formula & space group & system & method & remark & result \\
\hline
monoclinic ZrSnS$_2$Se$_2$ & P2/m & arsenic dopant on a selenium site (AsSe), 1 in 8 & r²SCAN+D3(BJ) & - & lattice parameter a 5.912 Å; lattice parameter b 3.719 Å; cell length c 6.697 Å; average distance from the dopant site to its 3 nearest neighbors 2.724 Å; change in average atomic volume -0.999 % \\
CuAu-type PtNi & - & (110) facet, 9.5 Å film & SevenNet-0 (machine-learned potential) & - & surface energy γ 2.03 J/m2 \\
YNbO4 & P2/c & (010) surface, 10.8 Å film & r²SCAN & doubtful: it includes the strain energy of another functional's geometry & surface energy γ 1.46 J/m2 \\
orthorhombic Cd$_2$Zn$_3$Se$_4$Te & Imm2 & (100) facet, 4.2 Å film & GGA-PBE & - & average nearest-neighbor distance 2.479 Å; film thickness (nucleus to nucleus) 3.102 Å; shortest interatomic distance d$_{min}$ 2.395 Å \\
monoclinic BiSb$_5$Se$_3$Te$_6$ & Cm & - & r²SCAN & doubtful: it includes the strain energy of another functional's geometry & heat of formation -0.21 eV/atom \\
orthorhombic Zr$_3$WRu$_2$Si$_3$ & Amm2 & - & PW91 & - & heat of formation -0.82 eV/atom \\
HfZr2S6 & P-3m1 & (11-20) surface, 4.7 Å film & GGA-PBE & - & electron affinity χ 4.79 eV \\
NbVO5 & Cc & N substituting for O (site 5 of 5), 10% N & GGA-PBE & - & cell spin magnetic moment 1 μ_B \\
trigonal Mo$_2$Ta$_2$CN$_3$ & P3m1 & neutral tantalum vacancy (VTa) (next to 6 N), 32-atom cell, from the pure elements & PET-MAD-S 1.6 (machine-learned potential) & - & E$_f$ 3.08 eV \\
AuBr & - & Se substituting for Br in a sheet, 1 in 18 & r²SCAN+D3(BJ)-ATM & doubtful: the moment doesn't fit the electron count, so bands are partly filled on this k-mesh & cell spin magnetic moment 0.754 μ_B; highest spin magnetic moment among all atomic sites 0.220 μ_B \\
orthorhombic Si$_2$GeO$_6$ & C222 & - & GGA-PBE & - & atomic volume 14.8 Å3/atom \\
hexagonal rhenium diboride & - & carbon dopant on a boron site (CB), 1 in 16 & LDA & doubtful: it includes the strain energy of another functional's geometry & energy of substitution 1.48 eV \\